DFT results

BEEF-vdW predicts that monoclinic ZnCdHg4Se2Te4 (C2) has an effective mass of electrons of 0.36 m_e.
DFT-LDA predicts that trigonal ordered K0.5Na0.5CuTe (P-3m1) has an effective mass of electrons of 0.09 m_e.
GGA-PBEsol gives BSb (P42/mnm) an effective mass of electrons of 0.36 m_e.
TASK predicts that Mg3SSe2 (Cc) (remark: doubtful) has an effective mass of electrons of 0.41 m_e.
MS1 gives monoclinic magnesium pyrovanadate (C2/m) (remark: doubtful) an effective mass of electrons of 2.10 m_e.
DFT-LDA predicts that an isolated sheet of hexagonal molybdenum ditelluride (P-6m2) (3 ML) has an effective mass of electrons of 0.55 m_e.
rVV10 predicts that an isolated sheet of trigonal Hf3S5Te (P31m) (4 ML) has an effective mass of electrons of 0.44 m_e.
DFT-LDA predicts that rhombohedral SrPbSe2 (R-3m) has an effective mass of electrons of 0.20 m_e.